First-principles data

| Crystal | Case | Functional | Remark | ¹⁷O QCC (C_Q) [MHz] |
|---|---|---|---|---|
| glassy InGaZnO4 | O atom (bonded to 2 In, 1 Ga and 1 Zn; 3.69 Å from the defect) at an O vacancy (charge 0; the missing O was bonded to 1 In and 3 Ga; nearest metals Ga at 1.8 Å, Ga at 2.3 Å, Ga at 2.3 Å, In at 2.4 Å and Ga at 3.6 Å) | LAK on r2SCAN geometries | such values missed their lab check; a learned potential made the glass; it may ionize in a larger cell | 2.53 |